DFT results

| compound | symmetry | system | theory | theoretical VBM–CBM gap [eV] |
|---|---|---|---|---|
| Sr3AsBi | #59 | - | WC | 0.60 |
| CaBiSbO6 | P312 | - | evGW0@r²SCAN | 4.03 |
| NiSn6Bi | #12 | - | HISS | 0.00 |
| Zr3N | #167 | - | vdW-DF-cx | 0.00 |
| Ni6In2C | #225 | (111) surface plane, d_slab = 4.3 Å | r²SCAN+rVV10 | 0.00 |
| In2BiSb | P4mm | - | OFR2 | 0.00 |
| Mg2Pd4Sn3 | #12 | - | HSE | 0.00 |
| CoPTe | #61 | - | evGW@r²SCAN | 1.00 |